With DFT (r2SCAN), we obtain for Nd(ClO4)3 (10-11) [P6_3/m] (outermost layer O (out of 4 O), subsurface O (out of ClO), O (out of ClO), Cl (out of ClO), O, Cl (out of ClO), 3 O (out of 4 O) and O, from the bulk band edges) (remark: 4f levels left out) an ionization energy of 9.29 eV.
Calculations on Ca2BiVO6 (130) [Cmc2_1] (outermost layer CaO, subsurface O, from the bulk band edges) with DFT (r2SCAN) yield an ionization energy of 5.44 eV.
Calculations on CsMgH3 (10-11) [R-3m] (outermost layer CsH, subsurface Cs, from the bulk band edges) with DFT (r2SCAN) yield an ionization energy of 3.45 eV.
Calculations on Cs3HgCl5 (001) [Pnma] (outermost layer Cl, subsurface Cl and 2 Cs, from the bulk band edges) with r2SCAN+rVV10 yield an ionization energy of 7.12 eV.